Formula & Symmetry & expt. & Theory & Remark & ΔE$_f$ [eV per atom] \\
\hline
HfGaGe & Imma & - & GGA-PBEsol & - & -0.18 \\
rhombohedral Au$_2$Ag$_3$ & R$\bar{3}$m, No. 166 & - & rVV10 & doubtful: it includes the strain energy of another functional's geometry & -0.02 \\
orthorhombic LiC & Immm, No. 71 & formation enthalpy = -13.9 kcal/mol for Li2C2 & HSE & - & -0.04 \\
Mg4RhAu & P4/mmm & - & HSE & - & -0.48 \\
monoclinic ordered Ba$_{0.25}$Sr$_{0.75}$AgP$_{0.5}$As$_{0.5}$ & Cm, No. 8 & - & r²SCAN & - & -0.90 \\
rhombohedral La$_2$GaSe & R$\bar{3}$m, No. 166 & - & r²SCAN & - & -1.39 \\
cubic Mg$_6$GeO$_8$ & Fm$\bar{3}$m, No. 225 & - & MACE-MPA-0 (machine-learned potential) & - & -2.65 \\
trigonal HfTi$_2$SSe$_5$ & P3m1, No. 156 & - & r²SCAN & doubtful: it includes the strain energy of another functional's geometry & -1.42 \\
tetragonal ZnTaN$_2$ & I4$_1$/amd, No. 141 & - & r²SCAN+SOC & doubtful: it includes the strain energy of another functional's geometry & -0.62 \\
PdSi2 & Pnnm & - & MACE-MPA-0 (machine-learned potential) & - & -0.24 \\
rhombohedral CuSn$_2$Sb & R$\bar{3}$m, No. 166 & - & r²SCAN & - & 0.17 \\
cubic Ti$_2$TaAl & Fm$\bar{3}$m, No. 225 & - & rVV10 & - & -0.17 \\
tetragonal ScTa$_3$Ag$_4$ & I4mm, No. 107 & - & AM05 & doubtful: it includes the strain energy of another functional's geometry & 0.15 \\
rhombohedral ordered Mg$_{0.4}$Zn$_{0.6}$S$_{0.8}$Se$_{0.2}$ & R3m, No. 160 & - & HSE & - & -1.18 \\
tetragonal Ba$_2$LaNbO$_6$ & I4/m, No. 87 & - & vdW-DF & doubtful: it includes the strain energy of another functional's geometry & -3.31 \\
AgNi2AlO4 & I-42m & - & rVV10 & doubtful: it includes the strain energy of another functional's geometry & -1.33 \\